DFT results

formula; system; functional; ¹⁷O isotropic hyperfine coupling constant [MHz]; ¹⁷O dipolar hyperfine coupling T (A∥ = a_iso + 2T) [MHz]; ∫(ρ↑ − ρ↓) dV over the atom's Voronoi cell [electrons]
monoclinic O2Zr; Nb dopant on a Zr site, charge 0, spin 1/2, about C1 symmetry, nucleus: O with 1 Nb at 2.00 Å and 2 Zr at 2.10 to 2.15 Å, 2.0 Å from the atom with the most spin; PBEsol on HSE06 geometries; 4.14; -3.16; 0.026